Calculated properties

DFT (LDA) gives Ag2CdGeTe3S [#1] (P1 chemical order, 50% hetero-pairs) (remark: doubtful: it includes the strain energy of another functional's geometry) an energy relative to the P1 order with 67% unlike pairs of 6.074 meV/atom.

DFT-PBEsol gives Zn5Te2SSe2 [#1] (P1 chemical order, 39% hetero-pairs) an energy relative to the P1 order with 67% unlike pairs of 1.399 meV/atom.

DFT (LDA) predicts that Zr3S2Te2Se2 [#1] (P1 chemical order, 40% hetero-pairs) (remark: doubtful: it includes the strain energy of another functional's geometry) has an energy relative to the P1 order with 67% unlike pairs of -1.129 meV/atom.

DFT-HSE06 gives CuAgAl2S2Te2 [#5] (P1 chemical order, 50% hetero-pairs) an energy relative to the P1 order with 67% unlike pairs of 20.45 meV/atom.

B1WC predicts that HfZr2S5Te [P1] (P1 order with 44% unlike pairs) (remark: doubtful: it includes the strain energy of another functional's geometry) has an energy relative to the P1 order with 67% unlike pairs of 0.715 meV/atom.